Computed values

Calculations on Co at the Mo position in cubic Mo3Si (trimolybdenum silicide) in Pm-3n, cubic with r2SCAN + defect scattering theory (remark: not checked against measurements; it's magnetic in only some functionals) yield a dρ_0/dc (c → 0) of 15.8 μΩ cm per at.%.
Calculations on Y on Cu's site in Cu in Fm-3m with PBEsol + defect scattering theory yield a dρ_0/dc (c → 0) of 8.53 μΩ cm per at.%.
Calculations on a missing W atom in hexagonal WAl5 in P6322, hexagonal with RPBE + defect scattering theory (remark: not checked against measurements; only the initial slope, as a whole at.% may add far less) yield an isotropic average of the dilute-limit defect resistivity per at.% of 110 μΩ cm per at.%.
With LAK + defect scattering theory, we obtain for a Mo interstitial in tetragonal MoSi2 (moly disilicide) in I4/mmm, tetragonal (remark: not checked against measurements; only the initial slope, as a whole at.% may add far less; a host atom left its site as it relaxed; may not be converged with the cell's size) an isotropic average of the dilute-limit defect resistivity per at.% of 241 μΩ cm per at.%.